Simulation summary

Q: What does LDA give for ScZr2Rh4Zn (R-3m, no. 166) (under biaxial strain of +3% in the (11-20) plane)?
A: The density of states within about 0.2 eV of the Fermi level is 0.561 states/eV per atom.

Q: What does r2SCAN give for MoCoSi (F-43m, no. 216)?
A: The density of states within about 0.2 eV of the Fermi level is 1.002 states/eV per atom, the mean Fermi velocity is 1.982 10⁵ m/s, the spin polarisation near the Fermi level is 86.21 %, the shear modulus (Hill average) is 88.57 GPa, the Young's modulus (Hill average) is 234.2 GPa and the largest spin moment on one atom is 0.463 μB.

Task: estimate the rev-vdW-DF2 result for Ti2SnS3Se3 (P3m1, no. 156).
Answer: density of states within about 0.2 eV of the Fermi level 0.207 states/eV per atom

Q: What does GAM give for Zr5TaGe4 (P4/m, no. 83) (remark: doubtful: the k-mesh, or the interpolation on it, may be too coarse)?
A: The density of states within about 0.2 eV of the Fermi level is 0.592 states/eV per atom.

Q: What does rMS-RPBEl give for CeCuCd (P-62m, no. 189)?
A: The density of states within about 0.2 eV of the Fermi level is 2.151 states/eV per atom, the spin polarisation near the Fermi level is 55.86 % and the largest spin moment on one atom is 0.647 μB.

Q: What does PBEsol give for Nb4Al (Fmmm, no. 69) (under uniaxial strain of +0.75% in the [001] direction)?
A: The density of states within about 0.2 eV of the Fermi level is 0.963 states/eV per atom, the energy relative to the unstrained cell is 0.526 meV/atom and the uniaxial stress, positive in tension is 1.323 GPa.

Task: estimate the HSE12s result for 1T-PdSe2.
Answer: density of states within about 0.2 eV of the Fermi level 0.296 states/eV per atom and mean Fermi velocity 4.960 10⁵ m/s

Q: What does MVS give for C49 ZrSi2 (under uniaxial strain of +2.25% in the [100] direction) (remark: doubtful: the k-mesh, or the interpolation on it, may be too coarse)?
A: The density of states within about 0.2 eV of the Fermi level is 0.238 states/eV per atom.